Computed values

Gd3CoGa5 in P-62m was studied in r²SCAN, where its bulk elastic modulus equals 80 GPa. pyroxmangite (MnSiO3) in P-1 was studied in r²SCAN+U, where its bulk elastic modulus equals 99 GPa. Experiment gives MnSiO3 (clinopyroxene P21/c) a bulk modulus of 102 GPa. LiPt₃ in P6₃/mmc was studied in r²SCAN, where its bulk elastic modulus equals 198 GPa. YbMgGa in P-62m was studied in r²SCAN, where its bulk elastic modulus equals 49 GPa.